- Mg₉Si₅ (P6₃/m, No. 176): r2SCAN meta-GGA formation energy -0.13 eV/atom
- LuCo3NiB (Cmmm): r2SCAN+rVV10 formation energy -0.31 eV/atom
- Ne₆₃Li (Fm-3m, No. 225): r2SCAN meta-GGA formation energy -0.01 eV/atom
- srilankite ZrTi₂O₆: HSE06 hybrid DFT formation energy -3.33 eV/atom
- SrAgIn₄ (Cmcm, No. 63): r2SCAN+rVV10 formation energy -0.35 eV/atom
- NdIr3Si2 (Imma): r2SCAN meta-GGA formation energy -1.03 eV/atom
- SrPd₃P₂ (C2/m, No. 12): r2SCAN meta-GGA formation energy -0.82 eV/atom
- Sr₄CaO₅ (R-3m, No. 166): r2SCAN+rVV10 formation energy -3.07 eV/atom
- LaHfF₇ (P2₁, No. 4): r2SCAN meta-GGA formation energy -4.24 eV/atom
- Sc5C (R-3m): r2SCAN+rVV10 formation energy -0.26 eV/atom
- Hf6Ni16Ge7 (Fm-3m): r2SCAN meta-GGA formation energy -0.59 eV/atom
- Ba₅Ga₆O₁₄ (Cmc2₁, No. 36): r2SCANh formation energy -2.52 eV/atom
- Ba₂Hg₅Sn₃ (Ibam, No. 72): r2SCAN+rVV10 formation energy -0.48 eV/atom
- Ti4CN3 (R-3m): GGA-PBEsol formation energy -1.68 eV/atom
- LiSbF4 (P212121), no spin: r2SCAN+rVV10 formation energy -2.76 eV/atom
- perovskite CaZrS₃ (Pnma, No. 62): r2SCAN+rVV10 formation energy -2.06 eV/atom
- Mg₇Al₈SnO₈N₈ (P1, No. 1): HSE06 hybrid DFT formation energy -1.94 eV/atom
- Cr3B2 (P4/mbm): r2SCAN meta-GGA formation energy -0.30 eV/atom
- Na₅GaGe₂ (P2₁/m, No. 11): r2SCAN meta-GGA formation energy -0.20 eV/atom
- LaY15Au16 (Fm-3m): r2SCAN meta-GGA formation energy -0.91 eV/atom
- Ni₄Cu₄Zn (I4/mmm, No. 139): r2SCAN meta-GGA formation energy -0.02 eV/atom
- BaPdO2 (Cmcm): r2SCAN meta-GGA formation energy -1.80 eV/atom
- Y₆TeO₁₂ (R-3, No. 148): r2SCAN meta-GGA formation energy -3.40 eV/atom
- Zr₄PS₅ (C2/m, No. 12): r2SCAN meta-GGA formation energy -1.76 eV/atom